With SevenNet-0 (machine-learned potential), we obtain for Ge2BiSbTe2Se3 (Cm) a ΔHf of -0.22 eV per atom. With MACE-MPA-0 (machine-learned potential), we obtain for PbGeSi (#8) a ΔHf of 0.25 eV per atom.